Calculated properties

| Crystal | Space group | Case | Method | Result | expt. |
|---|---|---|---|---|---|
| Cs2Pb2Si4O11 | C2 | - | DFT-r2SCAN | mass density 4.66 g/cc; E_coh 5.53 eV atom⁻¹ | - |
| La2HgTe | I4/mmm | - | r2SCAN+rVV10 | mass density 8.53 g/cc; E_coh 3.92 eV atom⁻¹; total DOS at the Fermi energy 0.806 per eV per atom | - |
| scheelite-type ZrGeO4 | - | - | DFT-r2SCAN | mass density 6.02 g/cc; energy above the lowest-energy combination of other phases -15 meV per atom; E_coh 6.29 eV atom⁻¹ | - |
| LiGa(CN2)2 | C222 | - | rev-vdW-DF2 | mass density 2.52 g/cc; energy above the lowest-energy combination of other phases 89 meV per atom | - |
| BaCoIO6 | P312 | - | DFT-r2SCAN | mass density 5.39 g/cc; energy above the lowest-energy combination of other phases -44 meV per atom; E_coh 4.18 eV atom⁻¹ | - |
| CaCd(SeCN)4 | P-1 | - | DFT-r2SCAN | mass density 3.05 g/cc; energy above the lowest-energy combination of other phases 370 meV per atom; E_coh 4.57 eV atom⁻¹ | - |
| LuAlTeO6 | P312 | - | r2SCAN+rVV10 | mass density 6.88 g/cc; energy above the lowest-energy combination of other phases -4 meV per atom; E_coh 5.74 eV atom⁻¹ | - |
| OsB2 | R-3m | - | DFT-r2SCAN | mass density 13.02 g/cc; E_coh 6.98 eV atom⁻¹; total DOS at the Fermi energy 0.375 per eV per atom | OsB2 (orthorhombic, Pmmn): density 12.83 g/cm³ (theoretical density from lattice) |
| chalcopyrite BeCN2 | I-42d | - | DFT-r2SCAN | mass density 3.34 g/cc; energy above the lowest-energy combination of other phases 130 meV per atom; E_coh 5.71 eV atom⁻¹ | - |
| BaMgGe | P4/nmm | - | r2SCAN+rVV10 | mass density 4.58 g/cc; energy above the lowest-energy combination of other phases -117 meV per atom; E_coh 3.36 eV atom⁻¹; total DOS at the Fermi energy 0.08 per eV per atom | density 4.56 g/cm³ (anti-PbFCl type, from cell volume, X-ray) |
| YBeCl | P-3m1 | - | r2SCAN+rVV10 | mass density 3.46 g/cc; energy above the lowest-energy combination of other phases 50 meV per atom; E_coh 4.45 eV atom⁻¹; total DOS at the Fermi energy 0.57 per eV per atom | - |
| CuI | P4/nmm | - | r2SCAN+rVV10 | mass density 6.06 g/cc; energy above the lowest-energy combination of other phases 27 meV per atom; E_coh 2.96 eV atom⁻¹ | CuI (F-43m): cohesive energy 2.65 eV per atom; CuI (marshite, zincblende, F-43m): density 5.69 g/cm³ |
| CsCl-type TlBr | Pm-3m | - | r2SCAN+rVV10 | mass density 7.68 g/cc; energy above the lowest-energy combination of other phases -204 meV per atom; E_coh 2.87 eV atom⁻¹ | density 7.5 g/cm³ (298 K), cohesive energy 2.4 eV per atom |
| GaONCl4 | P1 | - | r2SCAN+D4 | mass density 2.28 g/cc; energy above the lowest-energy combination of other phases 20 meV per atom | - |
| CaMgNiH4 | P213 | - | r2SCAN+rVV10 | mass density 2.85 g/cc; energy above the lowest-energy combination of other phases -22 meV per atom; E_coh 3.09 eV atom⁻¹ | - |
| CsLuS2 | R-3m | - | DFT-r2SCAN | mass density 5.55 g/cc; E_coh 4.81 eV atom⁻¹ | - |
| RbOs2O8I | P63/mmc | - | r2SCAN+rVV10 | mass density 3.96 g/cc; E_coh 4.58 eV atom⁻¹ | - |
| V2OBr4 | C2/m | - | r2SCAN+rVV10 | mass density 4.47 g/cc; energy above the lowest-energy combination of other phases -26 meV per atom; E_coh 4.22 eV atom⁻¹ | - |
| RbPdBi | P213 | - | r2SCAN+rVV10 | mass density 6.72 g/cc; energy above the lowest-energy combination of other phases 88 meV per atom; E_coh 2.92 eV atom⁻¹; total DOS at the Fermi energy 0.26 per eV per atom | - |
| NbS2Cl2 | Cc | - | r2SCAN+rVV10 | mass density 3.35 g/cc; energy above the lowest-energy combination of other phases 8 meV per atom; E_coh 4.39 eV atom⁻¹ | NbS2Cl2 (monoclinic, C2/m): density 3.45 g/cm³ (X-ray density) |
| CsBTeS | C2/m | - | r2SCAN+rVV10 | mass density 3.62 g/cc; energy above the lowest-energy combination of other phases 162 meV per atom; E_coh 3.88 eV atom⁻¹ | - |
| BaSr(TeO3)2 | P1 | spin-restricted | DFT-r2SCAN | mass density 5.07 g/cc; E_coh 4.59 eV atom⁻¹ | - |
| α-PtO2 | P-3m1 | - | r2SCAN+D4 | mass density 10.84 g/cc | density 10.2 g/cm³ |
| Cs2SnSiH6 | R3m | - | r2SCAN+rVV10 | mass density 3.46 g/cc; energy above the lowest-energy combination of other phases 111 meV per atom; E_coh 2.55 eV atom⁻¹ | - |
| ZrICl | P-6m2 | - | vdW-DF-cx | mass density 5.49 g/cc; energy above the lowest-energy combination of other phases 70 meV per atom | - |
| Ba2CdI3Br3 | P31m | - | r2SCAN+rVV10 | mass density 5.24 g/cc; E_coh 3.36 eV atom⁻¹ | - |
| LiB2C2 | P-3m1 | - | r2SCAN+rVV10 | mass density 2.11 g/cc; energy above the lowest-energy combination of other phases 264 meV per atom; E_coh 5.96 eV atom⁻¹; total DOS at the Fermi energy 0.23 per eV per atom | - |
| YScMg2 | Fm-3m | - | DFT-r2SCAN | mass density 2.98 g/cc; energy above the lowest-energy combination of other phases 12 meV per atom; E_coh 2.96 eV atom⁻¹; total DOS at the Fermi energy 1.12 per eV per atom | - |
| CeNi4Ga | Cmmm | - | DFT-r2SCAN | mass density 8.81 g/cc; energy above the lowest-energy combination of other phases -21 meV per atom; E_coh 4.68 eV atom⁻¹; total DOS at the Fermi energy 0.90 per eV per atom | - |
| Tc4Rh3B4 | Fmmm | - | DFT-r2SCAN | mass density 9.88 g/cc; energy above the lowest-energy combination of other phases 239 meV per atom; E_coh 6.15 eV atom⁻¹; total DOS at the Fermi energy 0.65 per eV per atom | - |
| CsTiI3 | I4/mcm | - | r2SCAN+rVV10 | mass density 4.80 g/cc; E_coh 3.24 eV atom⁻¹ | - |
| Li2SnTeO6 | R3 | - | DFT-r2SCAN | mass density 5.73 g/cc; energy above the lowest-energy combination of other phases 17 meV per atom; E_coh 4.30 eV atom⁻¹ | - |